Relaxed structures from a DFT study of these cases:
- an O vacancy with added F near the interface of orthorhombic Hf0.5Zr0.5O2(100) on amorphous SiO2
- an O vacancy near the interface of orthorhombic Hf0.5Zr0.5O2(100) on amorphous SiO2

They can include metastable forms and reference structures, such as a clean host or a free molecule. Learned potentials proposed many of the starting structures, and made any amorphous part.

A periodic cell (FHf25O173Si37Zr25, net moment 1 μB), relaxed in r2SCAN:
261
Lattice="11.3069 0 0 0.0483 11.343 0 0 0 25.8547" pbc="T T T"
O 11.18 10.264 0.022
O 6.728 1.051 0.156
O 2.869 6.001 0.153
O 4.937 7.643 0.217
O 7.257 8.831 0.247
O 9.303 1.869 0.28
O 0.337 6.769 0.306
O 4.867 4.098 0.397
O 2.438 10.912 0.373
Zr 9.111 4.108 0.938
Hf 1.086 4.965 0.945
Zr 2.418 1.832 0.953
Hf 3.549 9.293 1.061
Zr 11.293 8.598 1.177
Zr 4.64 5.828 1.282
Zr 6.832 10.68 1.276
Hf 10.463 0.599 1.434
Hf 5.906 2.762 1.355
Hf 8.226 7.386 1.389
O 8.799 10.725 1.734
O 4.249 1.577 1.777
O 10.916 3.668 1.818
O 6.594 6.176 1.84
O 1.859 8.426 1.872
O 7.688 3.303 2.422
O 2.025 3.396 2.44
O 5.318 10.071 2.409
O 0.938 1.075 2.463
O 9.913 7.912 2.546
O 8.896 5.593 2.566
O 4.162 7.899 2.646
O 6.481 1.009 2.739
O 3.209 5.567 2.655
O 11.042 10.221 2.676
O 0.702 6.103 2.918
O 5.287 4.006 3
O 7.483 8.659 2.954
O 3.011 10.704 3.027
O 9.787 1.602 3.107
Zr 4.598 0.496 3.623
Zr 0.264 2.838 3.616
Zr 7.056 5.098 3.639
Zr 2.429 7.31 3.61
Zr 9.273 9.682 3.716
Hf 7.946 1.8 4.016
Hf 3.426 4.062 4.017
Hf 10.307 6.285 3.998
Hf 5.648 8.576 3.956
Hf 1.256 10.874 3.982
O 3.487 1.967 4.458
O 10.33 4.222 4.502
O 5.819 6.516 4.451
O 1.245 8.777 4.48
O 8.085 11.084 4.513
O 0.506 1.271 5.045
O 9.573 8.071 5.042
O 5.064 10.326 5.041
O 7.292 3.542 5.059
O 2.751 5.799 5.118
O 1.679 3.54 5.233
O 8.471 5.808 5.195
O 6.178 1.28 5.328
O 3.941 8.072 5.25
O 10.716 10.366 5.257
O 4.676 4.233 5.708
O 0.187 6.498 5.7
O 6.96 8.795 5.659
O 2.466 11.061 5.723
O 9.164 1.995 5.752
Zr 0.099 8.605 6.245
Zr 2.307 1.789 6.301
Zr 9.116 4.071 6.286
Zr 4.569 6.334 6.282
Zr 6.859 10.876 6.283
Hf 10.367 0.618 6.612
Hf 8.113 7.393 6.565
Hf 3.658 9.666 6.617
Hf 5.851 2.869 6.661
Hf 1.369 5.118 6.663
O 6.431 6.199 7.081
O 1.942 8.527 7.111
O 8.698 10.785 7.149
O 4.143 1.707 7.187
O 10.953 3.951 7.157
O 0.828 1.11 7.631
O 9.898 7.932 7.624
O 7.636 3.425 7.724
O 3.147 5.648 7.696
O 5.419 10.222 7.683
O 8.791 5.676 7.822
O 11.075 10.182 7.798
O 1.994 3.381 7.947
O 4.283 7.967 7.854
O 6.538 1.157 7.97
O 0.749 6.266 8.33
O 7.516 8.517 8.293
O 9.746 1.71 8.405
O 5.23 3.938 8.406
O 3.067 10.801 8.386
Zr 9.283 9.605 8.793
Zr 6.956 5.225 8.919
Zr 2.502 7.428 8.885
Zr 4.771 0.62 8.981
Zr 0.156 2.884 8.975
Hf 10.216 6.34 9.212
Hf 1.223 10.846 9.152
Hf 7.917 2.003 9.324
Hf 5.701 8.692 9.293
Hf 3.434 4.036 9.355
O 1.206 8.803 9.637
O 5.682 6.607 9.672
F 8.123 11.187 9.73
O 10.315 4.338 9.81
O 3.554 1.954 9.987
O 0.583 1.208 10.183
O 9.631 8.116 10.22
O 2.724 5.814 10.255
O 5.124 10.442 10.311
O 10.617 10.409 10.326
O 7.218 3.692 10.376
O 8.365 5.979 10.402
O 3.871 8.197 10.53
O 6.262 1.383 10.646
O 1.622 3.529 10.645
O 7.062 8.97 10.873
O 9.194 2.132 11.043
O 0.066 6.582 11.001
O 4.66 4.296 11.068
O 2.244 10.861 11.136
Zr 4.453 6.399 11.448
Zr 0.14 8.683 11.43
Zr 2.217 1.585 11.535
Zr 8.959 4.241 11.591
Hf 10.182 0.483 11.694
Hf 8.262 7.563 11.817
Zr 6.686 10.897 11.77
Hf 1.225 5.264 11.866
Hf 5.967 3.058 12.124
O 6.379 6.446 12.166
O 1.821 8.268 12.304
Hf 3.353 9.522 12.321
O 8.518 11.135 12.358
O 10.884 3.983 12.521
O 0.365 1.507 12.718
O 2.997 5.855 12.839
O 9.903 8.227 12.868
O 3.498 1.041 12.987
O 11.009 10.357 12.972
O 8.758 5.917 13.054
O 6.118 1.281 13.18
O 4.597 7.821 13.158
O 5.152 10.422 13.171
O 1.937 3.345 13.291
O 7.41 3.915 13.323
O 7.254 8.452 13.435
Si 0.332 2.932 13.465
Si 6.104 7.364 13.547
O 4.581 3.457 13.609
Si 4.803 0.561 13.834
O 0.796 5.87 13.795
Si 10.349 9.297 14.024
Si 7.794 5.274 14.204
O 2.686 9.909 14.175
Si 2.276 6.162 14.334
Si 3.209 3.566 14.404
O 6.501 6.208 14.652
O 0.302 8.73 14.842
O 11.069 2.759 14.916
O 9.202 9.617 15.124
O 2.926 4.946 15.19
O 2.543 7.486 15.195
Si 1.873 8.965 15.187
O 4.762 0.717 15.456
O 2.872 2.408 15.496
O 8.661 5.051 15.546
O 0.378 0.328 15.974
Si 11.087 1.802 16.216
Si 4.099 1.883 16.404
O 9.543 7.391 16.491
O 9.529 1.611 16.602
O 5.06 3.198 16.576
Si 9.22 8.979 16.635
O 1.791 9.581 16.704
Si 9.422 5.804 16.77
O 10.814 5.025 17.068
Si 0.558 10.531 17.148
O 0.57 2.646 17.345
O 7.509 3.099 17.344
O 7.792 9.174 17.431
O 10.45 9.738 17.39
Si 6.053 3.608 17.787
O 3.663 1.441 17.905
Si 8.714 2.188 17.868
Si 11.1 3.826 18.138
O 6.119 5.182 18.189
O 8.668 5.6 18.17
O 0.816 0.019 18.506
O 8.097 0.943 18.675
O 9.751 3.106 18.724
Si 7.085 8.935 18.902
Si 7.358 5.834 19.048
O 5.577 2.76 19.079
O 5.468 9.072 19.182
O 0.693 4.34 19.347
O 7.33 7.408 19.325
Si 4.259 1.87 19.37
O 1.3 6.914 19.691
O 7.795 9.976 19.915
Si 8.455 0.078 19.986
Si 0.324 10.963 19.977
O 4.711 0.542 20.147
O 0.568 9.385 20.058
O 10.077 11.256 20.117
O 3.304 2.676 20.419
Si 1.179 5.451 20.379
O 3.094 8.748 20.426
O 7.489 5.083 20.465
Si 1.559 8.251 20.575
Si 4.703 8.802 20.611
O 2.642 5.118 20.949
O 1.009 0.448 21.135
O 5.092 4.382 21.222
O 7.975 0.912 21.257
O 5.202 7.444 21.347
Si 3.581 3.925 21.452
Si 4.698 0.164 21.726
Si 6.592 4.629 21.726
O 0.181 5.538 21.655
O 5.093 9.941 21.702
O 1.067 7.957 22.098
O 7.223 3.267 22.297
O 3.272 0.405 22.384
Si 7.239 1.669 22.44
Si 1.702 0.655 22.564
O 5.747 1.066 22.561
Si 0.45 6.633 22.826
O 6.503 5.78 22.864
Si 5.463 7.027 22.895
O 3.392 3.683 23.049
O 1.411 2.138 23.148
O 4.082 6.682 23.645
O 10.396 6.773 23.676
O 6.164 8.232 23.743
O 1.224 10.925 23.669
O 8.098 1.382 23.787
O 1.61 6.209 23.851
Si 2.519 2.85 24.137
Si 2.82 6.943 24.661
O 3.313 1.724 24.966
O 2.651 8.473 25.158
Si 7.925 1.889 25.285
Si 10.187 6.435 25.263
Si 5.873 8.676 25.251
Si 1.133 11.097 25.258
O 1.874 3.578 25.489
O 10.683 4.786 25.515
O 7.432 3.393 25.636
O 5.201 10.1 25.638
O 0.588 1.222 25.785
O 8.637 5.888 25.804
O 9.679 7.981 25.851

A periodic cell (FHf25O173Si37Zr25, charge +1), relaxed in r2SCAN:
261
Lattice="11.3069 0 0 0.0483 11.343 0 0 0 25.8547" pbc="T T T"
O 9.675 7.99 -0.001
O 11.17 10.279 0.031
O 6.723 1.064 0.16
O 2.863 6.009 0.157
O 4.936 7.652 0.215
O 9.295 1.877 0.284
O 0.329 6.774 0.314
O 7.254 8.838 0.253
O 4.861 4.103 0.411
O 2.432 10.916 0.37
Zr 2.421 1.84 0.948
Zr 9.106 4.115 0.935
Hf 1.081 4.966 0.929
Hf 3.544 9.29 1.034
Zr 11.288 8.607 1.174
Zr 4.638 5.84 1.277
Zr 6.826 10.69 1.268
Hf 10.459 0.61 1.433
Hf 5.908 2.769 1.359
Hf 8.225 7.394 1.391
O 8.794 10.733 1.743
O 4.248 1.585 1.783
O 10.911 3.68 1.825
O 6.59 6.185 1.849
O 1.855 8.438 1.875
O 7.689 3.316 2.432
O 2.026 3.41 2.446
O 5.318 10.087 2.409
O 0.933 1.088 2.469
O 8.895 5.604 2.576
O 4.162 7.915 2.643
O 9.912 7.923 2.55
O 6.485 1.02 2.747
O 3.221 5.581 2.667
O 11.04 10.231 2.682
O 0.706 6.115 2.933
O 5.29 4.006 3.02
O 7.482 8.665 2.965
O 3.007 10.723 3.041
O 9.785 1.612 3.118
Zr 4.595 0.507 3.616
Zr 0.264 2.85 3.611
Zr 7.053 5.109 3.639
Zr 2.427 7.322 3.599
Zr 9.268 9.695 3.709
Hf 5.643 8.59 3.95
Hf 7.946 1.812 4.017
Hf 3.426 4.072 4.017
Hf 10.307 6.297 3.997
Hf 1.252 10.889 3.979
O 3.484 1.978 4.47
O 10.33 4.234 4.518
O 5.816 6.528 4.464
O 1.244 8.789 4.489
O 8.086 11.097 4.526
O 9.574 8.085 5.048
O 5.064 10.339 5.043
O 0.505 1.285 5.052
O 7.295 3.555 5.074
O 2.751 5.813 5.129
O 1.676 3.553 5.242
O 8.467 5.824 5.205
O 6.178 1.295 5.341
O 3.938 8.087 5.253
O 10.71 10.382 5.263
O 4.675 4.247 5.726
O 0.178 6.508 5.72
O 6.956 8.807 5.67
O 2.457 11.072 5.739
O 9.162 2.01 5.774
Zr 0.103 8.621 6.236
Zr 2.307 1.798 6.294
Zr 9.118 4.085 6.283
Zr 4.568 6.349 6.274
Zr 6.857 10.886 6.28
Hf 10.369 0.628 6.608
Hf 8.114 7.411 6.559
Hf 3.657 9.677 6.612
Hf 5.856 2.883 6.659
Hf 1.372 5.13 6.66
O 6.431 6.214 7.096
O 1.942 8.533 7.124
O 4.141 1.732 7.197
O 10.95 3.96 7.183
O 8.694 10.809 7.165
O 0.818 1.133 7.643
O 9.9 7.951 7.632
O 7.637 3.44 7.744
O 3.152 5.656 7.709
O 5.412 10.241 7.682
O 8.787 5.693 7.835
O 11.078 10.196 7.802
O 4.289 7.982 7.862
O 6.536 1.175 7.988
O 1.997 3.389 7.954
O 7.519 8.538 8.31
O 5.251 3.952 8.436
O 0.759 6.264 8.352
O 3.061 10.815 8.395
O 9.746 1.713 8.455
Zr 9.284 9.635 8.794
Zr 6.943 5.25 8.912
Zr 2.509 7.445 8.885
Zr 4.755 0.643 8.972
Zr 0.177 2.881 8.967
Hf 10.222 6.393 9.183
Hf 1.219 10.848 9.16
Hf 7.91 2.02 9.322
Hf 5.703 8.719 9.291
Hf 3.431 4.054 9.352
O 1.19 8.798 9.647
O 5.698 6.628 9.682
O 10.298 4.35 9.824
F 8.115 11.214 9.758
O 3.545 1.971 10.001
O 0.588 1.216 10.189
O 9.621 8.137 10.221
O 2.734 5.833 10.27
O 10.613 10.425 10.335
O 5.141 10.472 10.3
O 7.301 3.723 10.425
O 8.416 5.979 10.409
O 3.885 8.215 10.54
O 1.607 3.552 10.638
O 6.248 1.436 10.661
O 7.045 8.981 10.911
O 11.319 6.555 11.025
O 9.174 2.182 11.114
O 4.668 4.302 11.069
O 2.238 10.858 11.149
Zr 0.127 8.682 11.441
Zr 2.212 1.587 11.543
Zr 9.048 4.287 11.517
Zr 4.462 6.418 11.458
Hf 10.167 0.488 11.711
Hf 8.246 7.581 11.824
Zr 6.671 10.933 11.767
Hf 1.254 5.289 11.872
Hf 5.918 3.051 12.14
O 6.398 6.426 12.154
O 1.819 8.24 12.285
Hf 3.341 9.515 12.328
O 8.505 11.142 12.368
O 10.883 4 12.519
O 0.356 1.518 12.715
O 3.021 5.852 12.856
O 9.889 8.218 12.877
O 3.491 1.032 12.99
O 8.792 5.84 12.997
O 10.994 10.353 12.968
O 6.094 1.274 13.192
O 7.46 3.845 13.239
O 4.622 7.792 13.178
O 5.148 10.407 13.164
O 1.935 3.349 13.287
Si 0.328 2.94 13.47
O 7.285 8.372 13.493
O 4.569 3.453 13.61
Si 6.119 7.3 13.566
Si 4.785 0.536 13.847
O 0.811 5.867 13.797
Si 10.339 9.293 14.033
Si 7.827 5.196 14.161
O 2.675 9.895 14.171
Si 3.198 3.556 14.42
Si 2.288 6.158 14.35
O 6.514 6.093 14.616
O 0.302 8.718 14.827
O 11.066 2.765 14.915
O 9.196 9.625 15.124
O 2.926 4.935 15.205
O 2.547 7.484 15.206
Si 1.865 8.959 15.198
O 4.736 0.689 15.465
O 2.857 2.386 15.49
O 8.703 5.002 15.495
O 0.355 0.324 15.973
Si 11.072 1.803 16.22
Si 4.076 1.859 16.415
O 9.514 7.375 16.444
O 9.512 1.622 16.593
O 5.04 3.172 16.569
Si 9.203 8.964 16.629
Si 9.413 5.788 16.741
O 1.775 9.586 16.704
O 10.809 5.032 17.068
Si 0.535 10.528 17.151
O 0.558 2.648 17.343
O 7.486 3.088 17.34
O 7.777 9.16 17.42
O 10.44 9.713 17.385
Si 6.029 3.591 17.784
O 3.634 1.425 17.912
Si 8.7 2.189 17.868
Si 11.09 3.83 18.14
O 8.622 5.587 18.116
O 6.083 5.167 18.178
O 0.785 0.021 18.504
O 8.102 0.935 18.674
O 9.736 3.115 18.717
Si 7.074 8.927 18.897
Si 7.332 5.822 19.024
O 5.555 2.741 19.073
O 5.462 9.075 19.184
O 0.684 4.343 19.347
O 7.311 7.395 19.306
Si 4.236 1.857 19.378
O 1.299 6.917 19.693
O 7.801 9.962 19.903
Si 8.449 0.068 19.988
Si 0.314 10.963 19.984
O 0.563 9.386 20.06
O 10.069 11.256 20.142
O 4.686 0.531 20.156
O 3.287 2.672 20.424
O 7.479 5.07 20.439
Si 1.173 5.454 20.379
O 3.09 8.758 20.432
Si 1.557 8.254 20.577
Si 4.699 8.806 20.614
O 2.633 5.117 20.952
O 1.016 0.449 21.13
O 5.085 4.376 21.211
O 7.948 0.896 21.255
O 5.195 7.444 21.345
Si 3.575 3.925 21.449
Si 4.69 0.159 21.737
Si 6.588 4.624 21.709
O 0.173 5.543 21.655
O 5.097 9.938 21.71
O 1.071 7.959 22.103
O 7.22 3.265 22.286
O 3.266 0.391 22.406
Si 7.227 1.668 22.436
Si 1.697 0.653 22.563
O 5.732 1.073 22.568
O 6.502 5.775 22.849
Si 0.446 6.636 22.824
Si 5.464 7.022 22.888
O 3.393 3.686 23.049
O 1.41 2.137 23.151
O 4.084 6.681 23.649
O 10.393 6.781 23.679
O 6.17 8.223 23.742
O 1.204 10.929 23.671
O 8.088 1.389 23.786
O 1.602 6.206 23.857
Si 2.519 2.853 24.131
Si 2.817 6.94 24.653
O 3.315 1.734 24.972
O 2.646 8.471 25.155
Si 5.877 8.679 25.243
Si 7.919 1.899 25.281
Si 10.181 6.444 25.262
Si 1.124 11.107 25.257
O 1.871 3.583 25.486
O 10.677 4.791 25.513
O 7.427 3.402 25.643
O 5.202 10.103 25.631
O 0.586 1.232 25.792
O 8.634 5.897 25.811

A periodic cell (FHf25O173Si37Zr25, charge +1), relaxed in HSE06:
261
Lattice="11.3069 0 0 0.0483 11.343 0 0 0 25.8547" pbc="T T T"
O 9.691 7.976 0.02
O 11.2 10.253 0.056
O 6.748 1.056 0.184
O 2.883 5.997 0.16
O 4.96 7.644 0.232
O 9.313 1.879 0.29
O 0.346 6.772 0.323
O 7.271 8.841 0.262
O 4.899 4.122 0.422
O 2.452 10.915 0.382
Hf 1.095 4.964 0.947
Zr 2.421 1.825 0.957
Zr 9.12 4.114 0.951
Hf 3.559 9.28 1.042
Zr 11.297 8.587 1.196
Zr 4.65 5.837 1.289
Zr 6.836 10.681 1.285
Hf 10.464 0.596 1.44
Hf 5.92 2.771 1.371
Hf 8.231 7.388 1.401
O 4.245 1.608 1.8
O 8.794 10.739 1.761
O 10.914 3.705 1.853
O 6.591 6.194 1.876
O 1.862 8.451 1.891
O 7.694 3.32 2.442
O 5.325 10.09 2.418
O 0.931 1.087 2.473
O 2.021 3.399 2.455
O 8.891 5.603 2.59
O 9.911 7.923 2.561
O 3.22 5.579 2.662
O 4.162 7.914 2.654
O 11.036 10.222 2.693
O 6.482 1.019 2.756
O 0.716 6.142 2.94
O 5.301 4.025 3.022
O 7.491 8.683 2.964
O 9.798 1.622 3.117
O 3.018 10.746 3.051
Zr 4.596 0.506 3.616
Zr 0.264 2.841 3.615
Zr 7.057 5.108 3.647
Zr 2.431 7.317 3.601
Zr 9.27 9.69 3.716
Hf 7.954 1.809 4.022
Hf 3.432 4.069 4.018
Hf 10.311 6.293 4.006
Hf 5.651 8.589 3.957
Hf 1.257 10.883 3.984
O 3.514 1.982 4.488
O 10.355 4.238 4.535
O 5.841 6.534 4.481
O 1.27 8.79 4.503
O 8.111 11.1 4.536
O 5.075 10.343 5.042
O 0.519 1.281 5.05
O 7.309 3.556 5.074
O 2.763 5.812 5.122
O 9.585 8.085 5.05
O 1.69 3.544 5.243
O 8.481 5.816 5.212
O 3.958 8.081 5.261
O 10.725 10.373 5.265
O 6.205 1.29 5.351
O 4.69 4.261 5.72
O 0.194 6.522 5.717
O 6.974 8.822 5.664
O 2.471 11.084 5.736
O 9.182 2.023 5.768
Zr 0.111 8.618 6.234
Zr 2.315 1.794 6.289
Zr 9.126 4.081 6.282
Zr 4.575 6.344 6.272
Zr 6.867 10.881 6.276
Hf 10.374 0.625 6.605
Hf 8.117 7.41 6.559
Hf 3.661 9.676 6.61
Hf 5.859 2.882 6.657
Hf 1.376 5.129 6.656
O 6.43 6.231 7.105
O 1.942 8.55 7.132
O 4.139 1.752 7.205
O 10.948 3.98 7.193
O 8.698 10.817 7.167
O 0.823 1.139 7.633
O 9.905 7.955 7.625
O 7.641 3.446 7.736
O 3.153 5.666 7.697
O 5.418 10.248 7.67
O 8.782 5.696 7.832
O 11.077 10.197 7.798
O 1.992 3.395 7.949
O 4.282 7.988 7.866
O 6.527 1.185 7.988
O 0.77 6.277 8.341
O 7.532 8.553 8.3
O 9.759 1.732 8.442
O 5.263 3.971 8.426
O 3.072 10.83 8.385
Zr 9.293 9.631 8.782
Zr 6.945 5.25 8.904
Zr 2.509 7.444 8.876
Zr 4.754 0.642 8.96
Zr 0.182 2.879 8.955
Hf 10.229 6.386 9.175
Hf 1.227 10.844 9.154
Hf 7.917 2.021 9.311
Hf 3.438 4.049 9.344
Hf 5.712 8.721 9.283
O 1.204 8.801 9.649
O 5.719 6.635 9.681
F 8.145 11.22 9.74
O 10.32 4.35 9.828
O 3.563 1.972 10.003
O 0.599 1.217 10.173
O 9.625 8.136 10.207
O 2.748 5.834 10.253
O 10.623 10.417 10.326
O 5.163 10.481 10.276
O 7.315 3.726 10.411
O 8.43 5.97 10.399
O 3.893 8.21 10.534
O 1.623 3.546 10.627
O 6.265 1.436 10.651
O 7.05 8.993 10.905
O 11.332 6.561 11.008
O 9.182 2.189 11.096
O 4.682 4.315 11.053
O 2.257 10.871 11.134
Zr 4.469 6.419 11.439
Zr 0.117 8.675 11.426
Zr 2.213 1.584 11.527
Zr 9.055 4.282 11.502
Hf 10.162 0.485 11.697
Hf 8.24 7.578 11.809
Zr 6.665 10.943 11.754
Hf 1.257 5.283 11.856
Hf 5.922 3.053 12.122
O 6.398 6.426 12.14
O 1.802 8.257 12.273
Hf 3.333 9.507 12.321
O 8.491 11.162 12.345
O 10.884 3.996 12.512
O 0.359 1.52 12.69
O 3.021 5.86 12.829
O 9.888 8.216 12.86
O 3.478 1.041 12.981
O 8.791 5.833 12.976
O 10.974 10.349 12.953
O 5.138 10.42 13.137
O 6.081 1.275 13.169
O 7.465 3.846 13.219
O 4.626 7.785 13.157
O 1.931 3.349 13.28
Si 0.329 2.934 13.458
Si 6.119 7.295 13.55
O 7.284 8.362 13.48
O 4.565 3.45 13.585
Si 4.773 0.543 13.827
O 0.822 5.859 13.776
Si 10.334 9.286 14.02
Si 7.827 5.197 14.14
O 2.679 9.888 14.165
Si 2.294 6.158 14.326
Si 3.202 3.557 14.401
O 6.512 6.086 14.594
O 0.3 8.722 14.811
O 11.057 2.737 14.897
O 9.195 9.611 15.117
O 2.941 4.941 15.177
O 2.54 7.481 15.189
Si 1.862 8.957 15.186
O 4.735 0.694 15.444
O 2.866 2.398 15.481
O 8.696 5.016 15.479
O 0.346 0.325 15.988
Si 11.059 1.802 16.218
Si 4.082 1.862 16.4
O 9.511 7.374 16.448
O 9.501 1.623 16.595
O 5.048 3.169 16.555
Si 9.203 8.961 16.625
Si 9.401 5.79 16.734
O 1.769 9.582 16.691
O 10.793 5.032 17.066
Si 0.534 10.522 17.153
O 0.541 2.656 17.333
O 7.48 3.081 17.345
O 7.781 9.161 17.421
O 10.441 9.706 17.376
Si 6.024 3.592 17.776
O 3.642 1.426 17.896
Si 8.694 2.187 17.872
Si 11.076 3.833 18.136
O 8.607 5.585 18.105
O 6.076 5.167 18.165
O 0.791 0.001 18.511
O 8.107 0.942 18.694
O 9.727 3.117 18.713
Si 7.074 8.926 18.895
Si 7.32 5.822 19.015
O 5.539 2.754 19.064
O 5.462 9.068 19.186
O 0.662 4.342 19.349
O 7.308 7.393 19.297
Si 4.231 1.86 19.365
O 1.29 6.9 19.697
O 7.792 9.964 19.9
Si 8.455 0.061 19.997
Si 0.317 10.942 19.989
O 4.683 0.539 20.146
O 0.571 9.369 20.056
O 10.072 11.227 20.134
O 3.281 2.668 20.413
O 7.455 5.07 20.429
Si 1.165 5.44 20.384
O 3.092 8.723 20.426
Si 1.557 8.234 20.576
Si 4.696 8.799 20.613
O 2.628 5.099 20.94
O 1.002 0.419 21.151
O 5.075 4.357 21.243
O 7.981 0.882 21.277
Si 3.561 3.909 21.45
O 5.205 7.452 21.359
Si 4.685 0.166 21.725
Si 6.583 4.617 21.708
O 0.183 5.53 21.672
O 5.07 9.943 21.701
O 1.063 7.95 22.098
O 7.228 3.258 22.27
O 3.266 0.415 22.398
Si 7.237 1.663 22.437
O 5.744 1.062 22.549
Si 1.693 0.635 22.577
O 6.51 5.773 22.843
Si 0.454 6.63 22.833
Si 5.478 7.022 22.896
O 3.351 3.665 23.044
O 1.386 2.108 23.175
O 4.105 6.679 23.662
O 10.407 6.767 23.697
O 1.231 10.905 23.69
O 8.081 1.397 23.798
O 6.184 8.218 23.756
O 1.62 6.223 23.86
Si 2.497 2.835 24.143
Si 2.839 6.935 24.664
O 3.304 1.731 24.986
O 2.678 8.462 25.173
Si 7.933 1.896 25.297
Si 10.197 6.436 25.281
Si 5.894 8.672 25.257
Si 1.143 11.088 25.273
O 1.865 3.565 25.505
O 10.686 4.79 25.54
O 7.445 3.395 25.667
O 5.222 10.094 25.652
O 0.595 1.208 25.805
O 8.651 5.888 25.834
